First-principles data

W₆B (space group Fmmm) was studied in r2SCAN, where its mean atomic volume equals 14.6 Å³ per atom.
Mn₂Fe₅GaN₈ (space group Cmm2) was studied in r2SCAN+DMFT at 600 K, paramagnetic, where its paramagnetic DMFT band gap equals 0.0 eV.
Within r2SCAN, MgTa2Mn (space group P4/mmm) is found to have a maximum local moment m_max of 3.36 Bohr magnetons, a saturation magnetic polarisation Js of 0.00 T, a spin polarization ratio at the Fermi energy (absolute value) of 0.00 % and an energy advantage of parallel spin alignment over the best alternative arrangement of -24 meV per magnetic atom.
In₂C (space group I-4m2) was studied in r2SCAN, where its formation energy from the elements equals 0.82 eV/atom.
PbIn₂S₄ (space group Cmcm) was studied in r2SCAN, where its first-step gravimetric O₂ capacity equals 11.3 %.
TiNbMn₄ (space group P6₃mc) was studied in PBEsol, where its elastic shear modulus equals 63 GPa and its elastic modulus (E) equals 175 GPa.
Within r2SCAN, Ta₃CoB₄ (space group Pnma) is found to have a ρ of 12.80 g/cm³, a signed distance to the hull of all other phases (positive above) of 87 meV/atom, an energy of cohesion of 7.34 eV/atom and a Fermi-level density of states of 0.30 per eV per atom.
Within r2SCAN+rVV10, Cu₃SnO₅ (space group P6₃/mmc) is found to have a calculated energy gap of 0.00 eV.
Within r2SCAN, TiWO₅ (space group P2₁/c) is found to have a calculated energy gap of 2.77 eV.
Within r2SCAN+U, BiFeO3 (space group Pc) is found to have a formation energy from the elements of -1.32 eV/atom.
TiRu₂O₇ (space group Pnma) was studied in r2SCAN+rVV10, where its maximum local moment m_max equals 1.04 Bohr magnetons, its saturation magnetic polarisation Js equals 0.00 T and its energy advantage of parallel spin alignment over the best alternative arrangement equals -143 meV per magnetic atom.
CoInTeO₅ (space group P2₁/m) was studied in r2SCAN+U+rVV10, where its maximum local moment m_max equals 2.62 Bohr magnetons, its saturation magnetic polarisation Js equals 0.00 T and its energy advantage of parallel spin alignment over the best alternative arrangement equals -13 meV per magnetic atom.
V₃Se₅ (space group C2/m) was studied in r2SCAN+rVV10, where its formation energy from the elements equals -0.96 eV/atom.
CdGe₂VO₆ (space group R3) was studied in r2SCAN+U, where its bulk modulus K equals 190 GPa.
half-Heusler ZrPtPb was studied in r2SCAN, where its formation energy from the elements equals -0.88 eV/atom.
Within r2SCAN+rVV10, the (110) facet of Na₂BaSnTe₄ (space group I-42m) is found to have an ionization potential (IP) of 4.51 eV.
Within r2SCAN, the (20-25) facet of Mn₃Pd (space group R-3m) is found to have a work function Φ of 4.28 eV.
The (201) surface of NaCaNi2Ti8N12 (space group C2/m) was studied in r2SCAN, where its surface energy σ equals 1.31 J m⁻².
Experiment gives ZrN (NaCl type, Fm-3m) a cohesive energy of 7.25 eV per atom. Experiment gives ZrN (cubic, Fm-3m) a density of 7.32 g/cm³ (293 K). ZrN (space group Immm) (no spin) was studied in r2SCAN, where its ρ equals 6.90 g/cm³, its energy of cohesion equals 6.75 eV/atom and its Fermi-level density of states equals 0.437 per eV per atom.
TiSi (space group Pnma) (no spin) was studied in r2SCAN, where its mean atomic volume equals 15.0 Å³ per atom.
Within r2SCAN+U, CoPd₂HfO₆ (space group C2/m) is found to have a maximum local moment m_max of 2.58 Bohr magnetons, a saturation magnetic polarisation Js of 0.00 T, a spin polarization ratio at the Fermi energy (absolute value) of 0.00 % and an energy advantage of parallel spin alignment over the best alternative arrangement of -4.1 meV per magnetic atom.
Within r2SCAN+rVV10, TaCo₂As₃ (space group Pnma) is found to have a mean atomic volume of 15.7 Å³ per atom.
Mn2PtAl (space group Pnma) was studied in r2SCAN, where its formation energy from the elements equals -0.63 eV/atom.
CaLuAgTe₃ (space group P2₁/m) was studied in r2SCAN+rVV10, where its formation energy from the elements equals -1.30 eV/atom.